Simulation summary

compound; symmetry; system; functional; remark; result
HfZrO4; #65; Au(Hf); HSE; -; PL FWHM (300 K, hole capture, initial charge -2) 0.76 eV
alpha-AlF3; R-3c; O on F's site; DD-RSH-CAM; this method missed its lab check on levels; PL FWHM (300 K, hole capture, initial charge -1) 1.02 eV
2H-WSe2; P63/mmc; Sn on Se's site; DD-RSH-CAM; -; 300 K emission peak width (FWHM) for capture of a CBM electron by the 0 charge state 0.20 eV
zincblende AlSb; -; Ta(i); HSE; "a lower state may be missing; this method missed its lab check on levels"; PL FWHM (300 K, hole capture, initial charge 0) 0.21 eV
beta-SiC; -; Ag(Si); DD-RSH-CAM; -; PL FWHM (300 K, hole capture, initial charge -1) 0.37 eV
2H-WS2; #194; Cl(S); DD-RSH-CAM; this method missed its lab check on levels; PL FWHM (300 K, hole capture, initial charge 0) 0.35 eV
wurtzite GaN; -; Cr(Ga); HSE; this method missed its lab check on levels; PL FWHM (300 K, hole capture, initial charge 0) 0.58 eV
cubic Y2O3; -; Ru(Y), at the 8a Wyckoff position with 6 O nearest neighbours, average distance 2.28 Å; HSE; -; PL FWHM (300 K, hole capture, initial charge 0) 0.65 eV
In3AlAs4; #215; Ru(Al), ordered alloy; HSE; -; PL FWHM (300 K, hole capture, initial charge 0) 0.24 eV
periclase (MgO); -; Mn(i); DD-RSH-CAM; "a lower state may be missing; this method missed its lab check on levels"; PL FWHM (300 K, hole capture, initial charge +1) 0.76 eV
sinoite (Si2ON2); -; P(O); DD-RSH-CAM; this method missed its lab check on levels; 300 K emission peak width (FWHM) for capture of a CBM electron by the 0 charge state 0.67 eV
GeAsSe; Pnna; N on Se's site; HSE; not checked against measurements; 300 K emission peak width (FWHM) for capture of a CBM electron by the 0 charge state 0.35 eV
low quartz (SiO2); -; Cu(Si); HSE; this method missed its lab check on levels; PL FWHM (300 K, hole capture, initial charge -2) 0.76 eV
rutile (TiO2); -; H(O); HSE; this method missed its lab check on levels; PL FWHM (300 K, hole capture, initial charge 0) 0.69 eV
body-centered tetragonal NbO2; #88; Br(O), site 16f (3 × Nb, mean bond length 2.04 Å); HSE; "a lower state may be missing; this method missed its lab check on levels"; PL FWHM (300 K, hole capture, initial charge 0) 0.44 eV
YAl3N4; #8; Ga(Y), ordered alloy; HSE; a charge may not be stable; 300 K emission peak width (FWHM) for capture of a CBM electron by the +1 charge state 0.61 eV